With HSE06 hybrid DFT, we obtain for the Hf–Mg complex (Hf$_\text{Al}$–Mg$_\text{Al}$) in α-aluminum oxide (R-3c) (charge +1, spin 1/2, about C1 symmetry, nucleus: Hf with 6 O at 1.97 to 2.14 Å, part of the defect, 4.34 Å from the atom with the most spin) a N↑ − N↓ in the atom's Voronoi cell of 0.000 electrons.
With RPBE on r2SCAN+rVV10 geometries, we obtain for (0001)-oriented wurtzite Al$_{0.67}$Sc$_{0.33}$N between shorted (110)-oriented molybdenum electrodes (8 cation planes thick, ordered alloy with zigzag chains of the rarer cation, bcc Mo strained to fit the film, abrupt single-domain model, with Pt in place of the metal of the electrode's first plane at its top interface, polarized away from the top interface) (remark: the same calculation in HSE06 missed its lab check; an electrode reconstructed) a φ$_{Bn}$ at the interface where P points from the electrode into the film of 1.66 eV, an electron injection barrier at the electrode to which the polarization points of 1.17 eV, a Schottky barrier for holes Φ$_{Bp}$ (P away from the contact) of 1.16 eV and a p-type SBH (polarization into the interface) of 1.64 eV.
Calculations on (V_O + N) near the interface of amorphous SiO$_{2}$ with overlying orthorhombic HfO$_{2}$(100) (located 0.3 Å inside the orthorhombic HfO$_{2}$ layer from interface 1) with TASK (remark: one site in one model; a metastable level in HSE06; the same calculation in HSE06 missed its lab check) yield a (0/-1) charge transition level above the VBM of orthorhombic HfO$_{2}$ of 1.43 eV.
Calculations on the reaction MoO2* → MoO* + O* on Si-terminated tetragonal MoSi2(112) precovered with 16.9 Si per nm² (1.24 nm² cell) with harmonic transition-state theory on optB88-vdW//rev-vdW-DF2 (remark: the same calculation in rev-vdW-DF2 missed its lab check on clean surfaces' barriers; the surface itself rearranges; the layer rearranges into a lower form than its reference; the layer has a lower arrangement that the search missed; the barrier may be far too high, as the path may not begin at the reactant's lowest pose; the saddle has no imaginary mode on a rigid slab; counts from the reactant's rearranged layer) yield a log10 k$_{f}$(200 °C) in s⁻¹ of 9.1, a log10 k$_{f}$(300 °C) in s⁻¹ of 9.8, a log10 k$_{f}$(400 °C) in s⁻¹ of 10.2 and a log10 k$_{b}$ (s⁻¹ per site, unit coverages) at 300 °C of 9.8.